crystal & system & theory & remark & result \\
\hline
pristine W(110) & C atom (bonded to 3 C, and to W of the surface) of intact adsorbed benzaldehyde, at a coverage of 0.88/nm² & r²SCAN+rVV10 & - & shortest C-C bond distance 1.45 angstrom; C-C bond length (max) 1.46 angstrom; adsorbate–surface C–W bond length 2.18 angstrom; height relative to the topmost heavy atom of the surface before adsorption 2.2 angstrom \\
diamond(111), with one H on each top C atom & surface C atom (bonded to 3 C, and to Zn of the adsorbate; level with the adsorbate-free surface's top heavy atom) beside the adsorbed product of the step C-H* + ZnEt2 → C-ZnEt* + C2H6, coverage 1.14 per nm² & r²SCAN+rVV10 & the product may have lower forms & shortest C-C bond distance 1.53 angstrom; C-C bond length (max) 1.54 angstrom; C(surface)-Zn(adsorbate) bond distance 1.97 angstrom \\